{"formula": "CuO", "sg": "Cmce", "xc": "DFT (LDA)", "remark": "doubtful", "density of states within about 0.2 eV of the Fermi level [states/eV per atom]": 0.891}